bare bixbyite-type Sc₂O₃(111), ligand transfer O* + SO2Cl2 → O-SO2Cl* + Cl*, which hands Cl to a top Sc atom (originally bonded to 5 O), 1.67 nm² cell | r2SCAN+rVV10 (remark: the ligand ends on another atom) | r(Cl-Sc) in the product, atoms meant to bond 4.26 Å | d(S–O) of the new bond in the product 1.53 Å